{"compound": "Li2ScBO4", "space_group": "I-4", "method": "GGA-PBEsol", "remark": "doubtful", "hole mass (harmonic mean over directions) [m_e]": 3.504}
{"compound": "HgZn5Se6", "space_group": "P3m1, No. 156", "method": "GGA-PBEsol", "remark": "doubtful: the gap is so narrow that the bands may be inverted", "hole mass (harmonic mean over directions) [m_e]": 0.186}